Calculated properties

Sr4PNI2 (space group P2/m, No. 10) by DFT-r2SCAN => theoretical energy gap 1.75 eV